Calculations on BBr$_{12}$Y$_{7}$ (R$\bar{3}$) with r2SCAN+rVV10 yield a magnetic moment of 0.00 μB per atom.
Calculations on Ag$_{3}$Au$_{2}$Pd$_{2}$ (C2/m) with DFT-r2SCAN yield a V$_{zz}$(Au) of -3.70 ×10²¹ V/m² and an Au-site field-gradient asymmetry parameter of 0.71.